DFT results

HSE06 on r2SCAN geometries run on amorphous oxide of In and Ga in the atomic ratio 1:2, O atom (bonded to 3 Ga at 1.86 to 1.96 Å), undefected host, quenched structure no. 1 (remark: such values missed their lab check; a learned potential made the glass) finished: nuclear quadrupole coupling constant C_Q of ¹⁷O = 5.22 MHz
HSE06 on r2SCAN geometries run on a-InGaZnO4 (cooling rate 3 K/ps), O atom (bonded to 1 In, 1 Ga and 2 Zn; 3.69 Å from the defect) at an O vacancy holding one H (charge +1; as H on metal; the missing O was bonded to 1 In, 1 Ga and 1 Zn; nearest metals In at 1.7 Å, Ga at 2.1 Å, Zn at 2.2 Å, Zn at 2.8 Å and Ga at 3.0 Å) (remark: such values missed their lab check; a learned potential made the glass; the sign means little, as η is near 1) finished: nuclear quadrupole coupling constant C_Q of ¹⁷O = 1.79 MHz
HSE06 on r2SCAN geometries run on amorphous In-Ga-Zn oxide (In:Ga:Zn = 4:1:1), O atom (bonded to 3 In and 1 Zn; to 2 In and 1 Zn without the defect; 3.84 Å from the defect) at interstitial H (charge -1; as H on metal; nearest metals In at 1.8 Å, In at 2.5 Å, In at 2.9 Å, Zn at 3.3 Å and Zn at 3.5 Å) (remark: such values missed their lab check; a learned potential made the glass; usually not the lowest form at this charge; includes a lasting rearrangement of the glass) finished: nuclear quadrupole coupling constant C_Q of ¹⁷O = -2.96 MHz
LAK on r2SCAN geometries run on amorphous In-Ga-Zn-O (In:Ga:Zn = 1:1:4), O atom (bonded to 2 In and 1 Ga; 3.36 Å from the defect) at an O vacancy holding one H (charge -1; as H on metal; the missing O was bonded to 4 Zn; nearest metals Zn at 1.5 Å, Zn at 1.7 Å, In at 2.1 Å, Zn at 2.7 Å and Zn at 3.3 Å) (remark: such values missed their lab check; a learned potential made the glass; it may ionize in a larger cell; metals trap two of the electrons, and in HSE06 such forms are almost never as stable as charge +1) finished: nuclear quadrupole coupling constant C_Q of ¹⁷O = 4.42 MHz
DFT (r2SCAN) run on amorphous Ga2O3, O atom (bonded to 3 Ga; 2.80 Å from the defect) at an O vacancy holding two H (charge +2; as one H on metal and a hydroxyl; the missing O was bonded to 3 Ga; nearest metals Ga at 1.8 Å, Ga at 1.9 Å, Ga at 2.4 Å, Ga at 3.1 Å and Ga at 3.5 Å) (remark: such values missed their lab check; a learned potential made the glass) finished: nuclear quadrupole coupling constant C_Q of ¹⁷O = 4.88 MHz, quadrupolar asymmetry = 0.35
LAK on r2SCAN geometries run on amorphous In-Ga-Zn-O (In:Ga:Zn = 1:3:6), O atom (bonded to 2 In and 1 Zn; 3.02 Å from the defect) at an O vacancy (charge 0; the missing O was bonded to 2 In, 1 Ga and 1 Zn; nearest metals Zn at 1.8 Å, In at 1.8 Å, Ga at 2.3 Å, In at 2.6 Å and Zn at 3.3 Å) (remark: such values missed their lab check; a learned potential made the glass; it may ionize in a larger cell) finished: nuclear quadrupole coupling constant C_Q of ¹⁷O = 2.85 MHz
DFT (r2SCAN) run on amorphous In-Ga-Zn-O (In:Ga:Zn = 5:1:3), O atom (bonded to 1 In and 2 Ga; 3.15 Å from the defect) at an O vacancy (charge +2; the missing O was bonded to 1 In, 1 Ga and 2 Zn; nearest metals Zn at 2.0 Å, Zn at 2.3 Å, In at 2.6 Å, Ga at 2.9 Å and Ga at 3.2 Å) (remark: such values missed their lab check; a learned potential made the glass; includes a lasting rearrangement of the glass) finished: nuclear quadrupole coupling constant C_Q of ¹⁷O = 4.92 MHz, quadrupolar asymmetry = 0.45
DFT (r2SCAN) run on amorphous In-Ga-Zn-O (In:Ga:Zn = 1:3:2), O atom (bonded to 2 In and 2 Ga; 2.42 Å from the defect) at an O vacancy holding two H (charge 0; as two H on metals; the missing O was bonded to 1 In, 1 Ga and 2 Zn; nearest metals Zn at 1.7 Å, Ga at 1.9 Å, Zn at 2.3 Å, In at 2.4 Å and Zn at 3.5 Å) (remark: such values missed their lab check; a learned potential made the glass) finished: nuclear quadrupole coupling constant C_Q of ¹⁷O = -1.58 MHz, quadrupolar asymmetry = 0.81
LAK on r2SCAN geometries run on amorphous In-Ga-Zn-O (In:Ga:Zn = 1:4:1), O atom (bonded to 1 In and 3 Ga; to 1 In and 2 Ga without the defect; 3.47 Å from the defect) at an O vacancy (charge +2; the missing O was bonded to 1 In and 2 Ga; nearest metals Ga at 2.4 Å, In at 2.5 Å, Ga at 2.9 Å, Ga at 2.9 Å and Ga at 3.3 Å) (remark: such values missed their lab check; a learned potential made the glass) finished: nuclear quadrupole coupling constant C_Q of ¹⁷O = 3.02 MHz
HSE06 on r2SCAN geometries run on amorphous In-Ga-Zn oxide (In:Ga:Zn = 1:1:2), O atom (bonded to 1 In and 3 Ga at 1.82 to 2.50 Å), defect-free, quenched sample 4 (remark: such values missed their lab check; a learned potential made the glass) finished: nuclear quadrupole coupling constant C_Q of ¹⁷O = -3.48 MHz
DFT (r2SCAN) run on amorphous In2O3, O atom (bonded to 3 In; 2.93 Å from the defect) at an O vacancy holding one H (charge +1; as H on metal; the missing O was bonded to 4 In; nearest metals In at 2.2 Å, In at 2.2 Å, In at 2.4 Å, In at 2.6 Å and In at 3.6 Å) (remark: such values missed their lab check; a learned potential made the glass; includes a lasting rearrangement of the glass) finished: nuclear quadrupole coupling constant C_Q of ¹⁷O = 4.19 MHz, quadrupolar asymmetry = 0.39
LAK on r2SCAN geometries run on amorphous In-Ga-Zn oxide (In:Ga:Zn = 10:1:1), O atom (bonded to 3 In; 3.31 Å from the defect) at an O vacancy (charge +2; the missing O was bonded to 4 In; nearest metals In at 2.2 Å, In at 2.5 Å, In at 2.6 Å, In at 2.6 Å and In at 3.7 Å) (remark: such values missed their lab check; a learned potential made the glass) finished: nuclear quadrupole coupling constant C_Q of ¹⁷O = 4.98 MHz